DFT results

InAl<sub>3</sub>P<sub>2</sub>Sb<sub>2</sub> in P-4m2 was studied in r2SCANh+SOC, where its theoretical smallest direct gap equals 1.717 eV. ScIn<sub>4</sub>N<sub>5</sub> in I-4m2 was studied in DFT-LDA, where its theoretical smallest direct gap equals 0.426 eV. Within HSE03, BaCu<sub>2</sub>S<sub>2</sub> in I4<sub>1</sub>/amd (-3% equibiaxial strain in (001), other strain components zero) is found to have a theoretical smallest direct gap of 2.416 eV. In experiments on unstrained BaCu2S2 (α, Pnma), the band gap is 2.3 eV. BaCaAg<sub>2</sub>Te<sub>2</sub>F<sub>2</sub> in P4mm (fixed BaSrAg<sub>2</sub>Te<sub>2</sub>F<sub>2</sub> cell) was studied in HSE06 hybrid DFT, where its theoretical smallest direct gap equals 2.067 eV.